DFT results

formula; system; method; remark; result
As incorporated on the Si sublattice where C54-type TiSi2(001) coherently joins O-terminated low-quartz SiO2(0001); substituting for Si 3.4 Å from the interface plane, one solute atom per 0.59 nm², matched at 1:1 surface cells, rotated by 0.1°, SiO2 strained by -2.9% and -3.4%, with a the shortest axis and c the longest; r²SCAN; "not checked against measurements; an idealized interface, with no sites tried inside the SiO2"; ΔE_seg from a substitutional site in bulk TiSi2 (negative = attractive) 0.07 eV
C54 TiSi2 with Cl substituted on Ti sites at the (101) twin boundary; substituting on the most compressed Ti site, one solute atom per 0.80 nm², with a the shortest axis and c the longest; r²SCAN; "not checked against measurements; the solute relaxes over 1 Å off that site"; ΔE_seg from a substitutional site in bulk TiSi2 (negative = attractive) 0.25 eV
B substituting for Si at the coincidence interface of C54 TiSi2(001) with Ta-terminated WC-type TaN(0001); one solute atom per 1.38 nm², matched at 7:19 surface cells, rotated by 4.2°, TaN strained by -1.2% and -1.8%, with a the shortest axis and c the longest; RPBE; "not checked against measurements; an idealized interface, with no sites tried inside the TaN"; energy change on moving the solute from a substitutional site in bulk TiSi2 to the most stable segregation site -1.21 eV
S substituting for Si at the coincidence interface of C54 TiSi2(001) with two sheets of graphene; substituting for Si 1.1 Å from the interface plane, one solute atom per 0.59 nm², matched at 1:4 surface cells, rotated by 0.1°, graphene strained by -2.8% and -3.4%, with a the shortest axis and c the longest; r2SCAN+rVV10; "not checked against measurements; an idealized interface, with no sites tried inside the graphene"; ΔE_seg from a substitutional site in bulk TiSi2 (negative = attractive) -0.68 eV
Si substituting for Ti at the metastable form of the coincidence interface of C54 TiSi2(001) with N-terminated TiN(111); substituting for Ti 1.1 Å from the interface plane, one antisite atom per 1.38 nm², matched at 7:19 surface cells, rotated by 4.2°, TiN strained by -3.1% and -3.6%, with a the shortest axis and c the longest; r²SCAN; "not checked against measurements; an idealized interface, with no sites tried inside the TiN; the clean interface may be only metastable"; ΔE_seg from a substitutional site in bulk TiSi2 (negative = attractive) -2.24 eV
Ti substituting for Si at the metastable form of the coincidence interface of C54 TiSi2(001) with N-terminated wurtzite AlN(000-1); one antisite atom per 0.79 nm², matched at 4:9 surface cells, rotated by 0.1°, AlN strained by 2.5% and 1.9%, with a the shortest axis and c the longest; GGA-PBEsol; "not checked against measurements; an idealized interface, with no sites tried inside the AlN; the clean interface may be only metastable"; energy change on moving the solute from a substitutional site in bulk TiSi2 to the most stable segregation site -1.82 eV
C substituting for Si at the coincidence interface of C54 TiSi2(001) with Si-terminated 3C-SiC(111); substituting on the most compressed Si site, one solute atom per 0.59 nm², matched at 3:7 surface cells, rotated by 10.7°, SiC strained by 1.6% and 1%, with a the shortest axis and c the longest; r²SCAN; "not checked against measurements; an idealized interface, with no sites tried inside the SiC"; ΔE_seg from a substitutional site in bulk TiSi2 (negative = attractive) -1.18 eV